[r²SCAN+D3(BJ)] WZn2MgO6 [No. 146], In(Zn) (3-fold site), 1 out of 8: substitution energy = 0.99 eV
[r2SCAN] Ti5V2C3 [R-3m], O substituting for C (site 1 of 2), 1 in 12 (remark: doubtful: the cells may differ in a second way, such as a distortion that only some of them made, so their differences needn't come from the stated change): substitution energy = -4.37 eV
[PBEsol+D3(BJ)] SnAu2Mg4 [No. 166], Pb(Sn), 1 out of 4 (remark: doubtful: it includes the strain energy of another functional's geometry): substitution energy = 0.42 eV
[PBEsol] In3Zn8Ca3 [No. 12], Ga(In) (8-fold site), 1 out of 6: substitution energy = -0.08 eV
[BEEF-vdW] WSi5C6 [No. 3], B(C) (next to 3 Si and 1 W), 1 out of 12 (remark: doubtful: it includes the strain energy of another functional's geometry): substitution energy = 0.15 eV
[r²SCAN+D3(BJ)] Nb3Se5 [No. 1], Cl(Se) (site 4 of 10), 1 out of 30 (remark: doubtful: it includes the strain energy of another functional's geometry): substitution energy = 0.34 eV
[r²SCAN+rVV10] BaMnFeAs2 [I-4m2], Cu substituting for Mn, 1 in 5 (remark: doubtful: it includes the strain energy of another functional's geometry): substitution energy = 0.15 eV
[r²SCAN+rVV10] BaB2VO6 [No. 148], Hg(B), 1 out of 8: substitution energy = 7.39 eV